{"compound": "Cr2InSe4", "space_group": "I4_1/amd, No. 141", "system": "Al substitutional on In (Al_In), substituted fraction x = 1/4", "method": "PBEsol", "electronic density of states near the Fermi level (within about 0.4 eV) [states/eV per atom]": 0.377, "spin polarisation in the vicinity of the Fermi level [%]": 33.41, "net μ_spin per cell [μ_B]": 25.82, "maximum atom-resolved spin moment [μ_B]": 3.076}
{"compound": "4H-niobium(IV) selenide", "system": "Rh substitutional on Nb (Rh_Nb) (site 2 of 3), substituted fraction x = 1/12", "method": "BEEF-vdW", "electronic density of states near the Fermi level (within about 0.4 eV) [states/eV per atom]": 0.720}
{"compound": "Ta5GaB2", "space_group": "Fmmm, No. 69", "system": "neutral Ga antisite on the Ta site (Ga_Ta) (14-fold site), 32-atom simulation cell", "method": "LDA", "electronic density of states near the Fermi level (within about 0.4 eV) [states/eV per atom]": 0.407}
{"compound": "PtNiCuAl3", "space_group": "P3m1", "method": "r²SCAN+SOC", "electronic density of states near the Fermi level (within about 0.4 eV) [states/eV per atom]": 0.258}
{"compound": "Co5Cu2", "space_group": "P3m1", "method": "WC", "electronic density of states near the Fermi level (within about 0.4 eV) [states/eV per atom]": 0.880, "spin polarisation in the vicinity of the Fermi level [%]": -47.11, "maximum atom-resolved spin moment [μ_B]": 1.625}
{"compound": "CsUCuSe3", "space_group": "Cmcm, No. 63", "system": "neutral Cu antisite on the U site (Cu_U), 36-atom simulation cell", "method": "PBEsol", "electronic density of states near the Fermi level (within about 0.4 eV) [states/eV per atom]": 0.741, "spin polarisation in the vicinity of the Fermi level [%]": 90.02, "net μ_spin per cell [μ_B]": 7, "maximum atom-resolved spin moment [μ_B]": 1.706}
{"compound": "ScTe", "space_group": "P63/mmc", "system": "S substituting for Te (site 2 of 2), 6.25% S", "method": "OFR2", "remark": "doubtful: the average over energy may be far from the value at the Fermi level itself, and can even change the other way", "electronic density of states near the Fermi level (within about 0.4 eV) [states/eV per atom]": 0.698}
{"compound": "Ti4VN4", "space_group": "I4/m, No. 87", "system": "Mn substitutional on vanadium (Mn_V), substituted fraction x = 1/4", "method": "PBEsol", "electronic density of states near the Fermi level (within about 0.4 eV) [states/eV per atom]": 0.437, "spin polarisation in the vicinity of the Fermi level [%]": -6.03, "net μ_spin per cell [μ_B]": 1.58, "maximum atom-resolved spin moment [μ_B]": 1.390}
{"compound": "Rh2PdZn3", "space_group": "P4/mmm", "system": "neutral H interstitial, 24-atom cell", "method": "PBEsol", "electronic density of states near the Fermi level (within about 0.4 eV) [states/eV per atom]": 0.404}
{"compound": "Ti2V2AlN3", "space_group": "P6_3/mmc, No. 194", "system": "O substitutional on N (O_N) (next to 6 Ti), with 16.7% oxygen", "method": "r²SCAN+D3(BJ)-ATM", "electronic density of states near the Fermi level (within about 0.4 eV) [states/eV per atom]": 0.513}
{"compound": "La6As2P3Se", "space_group": "P-1, No. 2", "system": "neutral P vacancy (V_P) (site 1 of 2), 36-atom simulation cell", "method": "HSE12", "electronic density of states near the Fermi level (within about 0.4 eV) [states/eV per atom]": 0.229}
{"compound": "ZrCuAl2", "space_group": "C2/m", "system": "neutral Cu-on-Al antisite, 36-atom cell", "method": "HSE06", "electronic density of states near the Fermi level (within about 0.4 eV) [states/eV per atom]": 0.301}